First-principles data

At the rev-vdW-DF2 level, solid Cr(C10H15N)(CO)3 (C10H15N has SMILES CC(c1ccccc1)N(C)C) (molecular crystal structure, sp. gr. P212121, primitive cell containing 4 f.u.) shows an average chromium–carbon bond length of 2.090 angstrom, a shortest intermolecular d(O···H) of 2.18 angstrom, a shortest intermolecular d(N···H) of 2.35 angstrom, a shortest intermolecular d(C···H) of 2.77 angstrom and a shortest intermolecular d(Cr···O) of 4.37 angstrom.
At the rev-vdW-DF2 level, solid Cr(C4H6)(CO)4 (SMILES of C4H6: C=CC=C) (P-1 phase, molecular solid, 2 formula units in each primitive cell) shows an average chromium–carbon bond length of 2.055 angstrom, a shortest intermolecular d(O···H) of 2.42 angstrom, a shortest intermolecular d(O···C) of 3.08 angstrom, a shortest intermolecular d(C···H) of 2.86 angstrom and a shortest intermolecular d(Cr···O) of 3.91 angstrom.